Computed values

bare (001) surface of C54-TiSi<sub>2</sub>, F atom (bonded to Ti of the surface) of reacted WF6 (split into F4W (on Si and Ti), F (on Si and Ti) and F (on Ti)), adsorption density 0.64 nm⁻²
functional: r²SCAN+rVV10
remark: the thin slab distorts; the surface is metastable, as it has a lower form; other products may be lower
bond length F-Ti (to the surface): 1.79 Å
height above the adsorbate-free surface's top heavy atom: 1.9 Å